crystal & case & method & remark & quadrupole coupling C_Q of ⁷¹Ga [MHz] \\
\hline
In-Ga-O in the amorphous phase (In:Ga at. ratio 1:5) & Ga atom (bonded to 5 O; 3.38 Å from the defect) at interstitial H (charge -1; as a hydroxyl; nearest metals Ga at 2.4 Å, Ga at 2.5 Å, In at 2.6 Å, Ga at 3.0 Å and Ga at 3.1 Å) & LAK on r2SCAN geometries & such values missed their lab check; a learned potential made the glass; metals trap two of the electrons, and in HSE06 such forms are almost never as stable as charge +1 & -16.5 \\